Cl on O's site next to Y on Zr's site in monoclinic ZrO2 (P21/c) (charge 0, on the O site with 3 Zr at 2.05 to 2.16 Å) was studied in DFT (r2SCAN) (remark: such values missed their lab check, which had only other elements), where its initial-state Zr 3d core-level binding energy shift relative to the pristine crystal for an atom 2.8 Å from the defect center equals 0.02 eV and its initial-state Zr 3d core-level binding energy shift relative to the pristine crystal for an atom 2.9 Å from the defect center equals 0.09 eV.